Simulation summary

r2SCAN gives NbSiAs (P4/nmm) (r2SCAN-relaxed structure) a (ρ₀λ)_a, constant mean free path of 44.2 ×10⁻¹⁶ Ω m², a resistivity–mean free path product for transport along c, constant-λ approximation of 54.8 ×10⁻¹⁶ Ω m² and a ratio λ/⟨σ⟩ of mean free path to direction-averaged conductivity (constant λ) of 47.2 ×10⁻¹⁶ Ω m².
PBEsol predicts that Be12Ta (I4/mmm) (r2SCAN-relaxed structure) has a (ρ₀λ)_a, constant mean free path of 19.5 ×10⁻¹⁶ Ω m², a resistivity–mean free path product for transport along c, constant-λ approximation of 11.3 ×10⁻¹⁶ Ω m² and a ratio λ/⟨σ⟩ of mean free path to direction-averaged conductivity (constant λ) of 15.7 ×10⁻¹⁶ Ω m².
RPBE predicts that MnP-type nickel monosilicide (Pnma) (remark: not checked against measurements) has a (ρ₀λ)_a, constant mean free path of 10.5 ×10⁻¹⁶ Ω m², a b-axis ρ₀λ figure of merit in the constant-mean-free-path approximation of 13.0 ×10⁻¹⁶ Ω m², a resistivity–mean free path product for transport along c, constant-λ approximation of 15.0 ×10⁻¹⁶ Ω m² and a directionally averaged resistivity–mean free path product, constant-λ approximation of 12.6 ×10⁻¹⁶ Ω m².
r2SCAN predicts that ZrCu2Cd (Fm-3m) (r2SCAN structure) has a ρ₀λ product (constant mean free path approximation) of 15.8 ×10⁻¹⁶ Ω m².